Calculated properties

Within DFT-r2SCAN, NiRu₂Mo in P6̄m2, #187 (at 1.5 GPa) is found to have a phonon-limited resistivity at 300 K of 28.4 μΩ cm.
Within r2SCAN+SOC, SnRb₂F₂Cl₄ in C2/m, #12 (remark: doubtful) is found to have a hole mass (harmonic mean over directions) of 1.628 m_e.